First-principles data

[r2SCAN meta-GGA] Li3YSe3 [R-3]: G-modulus = 26.7 GPa, elastic modulus (E) = 65.9 GPa, Poisson's ratio σ = 0.23, crystallographic density Dx = 3.72 g/cc, bulk modulus −V(∂P/∂V) = 40.9 GPa, elastic anisotropy (universal index) = 0.11